DFT results

NiAs-type SnCu, Ni replacing Sn, substituted fraction x = 1/16 by r2SCAN meta-GGA -> DOS near EF (about ±0.4 eV) 0.367 states/eV per atom
WCr4Al (F-43m), Co substituting for Cr, 1 in 16 by SCAN -> DOS near EF (about ±0.4 eV) 0.758 states/eV per atom